Within a collision-limit estimate on r2SCAN-D4//PBE0-D3(BJ), the gas-phase reaction SnCl3(OiPr) → SnCl3 + OiPr (remark: not checked against measurements) is found to have a log10 of an upper bound on the high-pressure rate constant in s⁻¹ (200 °C) of -12.0, a log10 of an upper bound on the high-pressure rate constant in s⁻¹ (300 °C) of -6.5 and a log10 of an upper bound on the high-pressure rate constant in s⁻¹ (400 °C) of -2.6. Within a collision-limit estimate on PBE0-D3(BJ), the gas-phase reaction SbCl2(OMe) → SbCl2 + OMe (remark: not checked against measurements) is found to have a log10 of an upper bound on the high-pressure rate constant in s⁻¹ (200 °C) of -12.9, a log10 of an upper bound on the high-pressure rate constant in s⁻¹ (300 °C) of -7.4 and a log10 of an upper bound on the high-pressure rate constant in s⁻¹ (400 °C) of -3.5. the gas-phase reaction AlH2I → AlH2 + I was studied in a collision-limit estimate on PBE0-D3(BJ) (remark: not checked against measurements), where its log10 of an upper bound on the high-pressure rate constant in s⁻¹ (200 °C) equals -21.7, its log10 of an upper bound on the high-pressure rate constant in s⁻¹ (300 °C) equals -15.1 and its log10 of an upper bound on the high-pressure rate constant in s⁻¹ (400 °C) equals -10.5. Within a collision-limit estimate on CCSD(T)//PBE0-D3(BJ), the gas-phase reaction Zn(MeCp)2 → Zn(MeCp) + MeCp (remark: not checked against measurements) is found to have a log10 of an upper bound on the high-pressure rate constant in s⁻¹ (200 °C) of -8.8, a log10 of an upper bound on the high-pressure rate constant in s⁻¹ (300 °C) of -3.7 and a log10 of an upper bound on the high-pressure rate constant in s⁻¹ (400 °C) of -0.2. Within a collision-limit estimate on ωB97M-V//PBE0-D3(BJ), the gas-phase reaction [Mg(NHtBu)2]2 → 2 Mg(NHtBu)2 (remark: not checked against measurements) is found to have a log10 of an upper bound on the high-pressure rate constant in s⁻¹ (200 °C) of -7.0, a log10 of an upper bound on the high-pressure rate constant in s⁻¹ (300 °C) of -2.0 and a log10 of an upper bound on the high-pressure rate constant in s⁻¹ (400 °C) of 1.5. Within a collision-limit estimate on r2SCAN-D4//PBE0-D3(BJ), the gas-phase reaction Ge(thd)2 → Ge(thd) + thd (thd: 2,2,6,6-tetramethyl-3,5-heptanedionato) (remark: not checked against measurements) is found to have a log10 of an upper bound on the high-pressure rate constant in s⁻¹ (200 °C) of -16.9, a log10 of an upper bound on the high-pressure rate constant in s⁻¹ (300 °C) of -10.2 and a log10 of an upper bound on the high-pressure rate constant in s⁻¹ (400 °C) of -5.4. the gas-phase reaction AlMe(OH)2 → Al(OH)2 + Me was studied in a collision-limit estimate on CCSD(T)//PBE0-D3(BJ) (remark: not checked against measurements), where its log10 of an upper bound on the high-pressure rate constant in s⁻¹ (200 °C) equals -21.1, its log10 of an upper bound on the high-pressure rate constant in s⁻¹ (300 °C) equals -14.3 and its log10 of an upper bound on the high-pressure rate constant in s⁻¹ (400 °C) equals -9.6. Within a collision-limit estimate on ωB97M-V//PBE0-D3(BJ), the gas-phase reaction PtI2 → PtI + I (remark: not checked against measurements; spin-orbit coupling is treated only roughly; the program warned about an electronic state) is found to have a log10 of an upper bound on the high-pressure rate constant in s⁻¹ (200 °C) of -5.9, a log10 of an upper bound on the high-pressure rate constant in s⁻¹ (300 °C) of -1.9 and a log10 of an upper bound on the high-pressure rate constant in s⁻¹ (400 °C) of 1.0. the gas-phase reaction Fe(iPr-amd)3 → Fe(iPr-amd)2 + iPr-amd (iPr-amd: N,N'-diisopropylacetamidinato) was studied in a collision-limit estimate on ωB97M-V//PBE0-D3(BJ) (remark: not checked against measurements; a ground state's spin is unsure), where its log10 of an upper bound on the high-pressure rate constant in s⁻¹ (200 °C) equals 2.7, its log10 of an upper bound on the high-pressure rate constant in s⁻¹ (300 °C) equals 6.1 and its log10 of an upper bound on the high-pressure rate constant in s⁻¹ (400 °C) equals 8.5. Within a collision-limit estimate on PBE0-D3(BJ), the gas-phase reaction LaCl2(NiPr2) → LaCl2 + NiPr2 (remark: not checked against measurements) is found to have a log10 of an upper bound on the high-pressure rate constant in s⁻¹ (200 °C) of -20.3, a log10 of an upper bound on the high-pressure rate constant in s⁻¹ (300 °C) of -13.3 and a log10 of an upper bound on the high-pressure rate constant in s⁻¹ (400 °C) of -8.4. Within a collision-limit estimate on CCSD(T)//PBE0-D3(BJ), the gas-phase reaction ReCp(CO)2(SMe2) → ReCp(CO)(SMe2) + CO (remark: not checked against measurements) is found to have a log10 of an upper bound on the high-pressure rate constant in s⁻¹ (200 °C) of -10.9, a log10 of an upper bound on the high-pressure rate constant in s⁻¹ (300 °C) of -5.8 and a log10 of an upper bound on the high-pressure rate constant in s⁻¹ (400 °C) of -2.2. the gas-phase reaction Pd(PF3)3 → Pd(PF3)2 + PF3 was studied in a collision-limit estimate on CCSD(T)//PBE0-D3(BJ) (remark: not checked against measurements), where its log10 of an upper bound on the high-pressure rate constant in s⁻¹ (200 °C) equals 7.1, its log10 of an upper bound on the high-pressure rate constant in s⁻¹ (300 °C) equals 9.0 and its log10 of an upper bound on the high-pressure rate constant in s⁻¹ (400 °C) equals 10.3. Within a collision-limit estimate on PBE0-D3(BJ), the gas-phase reaction [Ga(SMe)3]2 → 2 Ga(SMe)3 (remark: not checked against measurements) is found to have a log10 of an upper bound on the high-pressure rate constant in s⁻¹ (200 °C) of 5.3, a log10 of an upper bound on the high-pressure rate constant in s⁻¹ (300 °C) of 7.7 and a log10 of an upper bound on the high-pressure rate constant in s⁻¹ (400 °C) of 9.3. Within a collision-limit estimate on ωB97M(2)//PBE0-D3(BJ), the gas-phase reaction TaCl5(thf) → TaCl5 + THF (thf: tetrahydrofuran) (remark: not checked against measurements) is found to have a log10 of an upper bound on the high-pressure rate constant in s⁻¹ (200 °C) of 6.7, a log10 of an upper bound on the high-pressure rate constant in s⁻¹ (300 °C) of 8.8 and a log10 of an upper bound on the high-pressure rate constant in s⁻¹ (400 °C) of 10.2. Within a collision-limit estimate on ωB97M(2)//PBE0-D3(BJ), the gas-phase reaction [ZnMeBr]2 → 2 ZnMeBr (remark: not checked against measurements) is found to have a log10 of an upper bound on the high-pressure rate constant in s⁻¹ (200 °C) of 9.2, a log10 of an upper bound on the high-pressure rate constant in s⁻¹ (300 °C) of 10.4 and a log10 of an upper bound on the high-pressure rate constant in s⁻¹ (400 °C) of 11.3. Within a collision-limit estimate on CCSD(T)//PBE0-D3(BJ), the gas-phase reaction SeH → Se + H (remark: not checked against measurements) is found to have a log10 of an upper bound on the high-pressure rate constant in s⁻¹ (200 °C) of -19.2, a log10 of an upper bound on the high-pressure rate constant in s⁻¹ (300 °C) of -13.2 and a log10 of an upper bound on the high-pressure rate constant in s⁻¹ (400 °C) of -8.9. the gas-phase reaction SiH(NMe2)3 → Si(NMe2)3 + H was studied in a collision-limit estimate on PBE0-D3(BJ) (remark: not checked against measurements), where its log10 of an upper bound on the high-pressure rate constant in s⁻¹ (200 °C) equals -23.8, its log10 of an upper bound on the high-pressure rate constant in s⁻¹ (300 °C) equals -16.6 and its log10 of an upper bound on the high-pressure rate constant in s⁻¹ (400 °C) equals -11.6. Within a collision-limit estimate on ωB97M-V//PBE0-D3(BJ), the gas-phase reaction [GaH2(SH)]2 → 2 GaH2(SH) (remark: not checked against measurements) is found to have a log10 of an upper bound on the high-pressure rate constant in s⁻¹ (200 °C) of 5.7, a log10 of an upper bound on the high-pressure rate constant in s⁻¹ (300 °C) of 8.0 and a log10 of an upper bound on the high-pressure rate constant in s⁻¹ (400 °C) of 9.6. the gas-phase reaction TeHI → TeH + I was studied in a collision-limit estimate on ωB97M-V//PBE0-D3(BJ) (remark: not checked against measurements; spin-orbit coupling is treated only roughly), where its log10 of an upper bound on the high-pressure rate constant in s⁻¹ (200 °C) equals -0.7, its log10 of an upper bound on the high-pressure rate constant in s⁻¹ (300 °C) equals 2.0 and its log10 of an upper bound on the high-pressure rate constant in s⁻¹ (400 °C) equals 3.9. the gas-phase reaction TiCl3(OAc) → TiCl3 + OAc was studied in a collision-limit estimate on ωB97M(2)//PBE0-D3(BJ) (remark: not checked against measurements), where its log10 of an upper bound on the high-pressure rate constant in s⁻¹ (200 °C) equals -24.9, its log10 of an upper bound on the high-pressure rate constant in s⁻¹ (300 °C) equals -17.2 and its log10 of an upper bound on the high-pressure rate constant in s⁻¹ (400 °C) equals -11.8. the gas-phase reaction PCl2(OH) → PCl2 + OH was studied in a collision-limit estimate on CCSD(T)//PBE0-D3(BJ) (remark: not checked against measurements), where its log10 of an upper bound on the high-pressure rate constant in s⁻¹ (200 °C) equals -26.3, its log10 of an upper bound on the high-pressure rate constant in s⁻¹ (300 °C) equals -18.5 and its log10 of an upper bound on the high-pressure rate constant in s⁻¹ (400 °C) equals -13.1. the gas-phase reaction SiH3Ph → SiH3 + Ph was studied in a collision-limit estimate on CCSD(T)//PBE0-D3(BJ) (remark: not checked against measurements), where its log10 of an upper bound on the high-pressure rate constant in s⁻¹ (200 °C) equals -25.9, its log10 of an upper bound on the high-pressure rate constant in s⁻¹ (300 °C) equals -18.1 and its log10 of an upper bound on the high-pressure rate constant in s⁻¹ (400 °C) equals -12.6. the gas-phase reaction SiMe3(Me-amd) → SiMe3 + Me-amd (Me-amd: N,N'-dimethylacetamidinato) was studied in a collision-limit estimate on PBE0-D3(BJ) (remark: not checked against measurements), where its log10 of an upper bound on the high-pressure rate constant in s⁻¹ (200 °C) equals -21.6, its log10 of an upper bound on the high-pressure rate constant in s⁻¹ (300 °C) equals -14.3 and its log10 of an upper bound on the high-pressure rate constant in s⁻¹ (400 °C) equals -9.1. Within a collision-limit estimate on r2SCAN-D4//PBE0-D3(BJ), the gas-phase reaction InCl2(acac) → InCl(acac) + Cl (acac: acetylacetonato) (remark: not checked against measurements) is found to have a log10 of an upper bound on the high-pressure rate constant in s⁻¹ (200 °C) of -24.8, a log10 of an upper bound on the high-pressure rate constant in s⁻¹ (300 °C) of -17.4 and a log10 of an upper bound on the high-pressure rate constant in s⁻¹ (400 °C) of -12.2.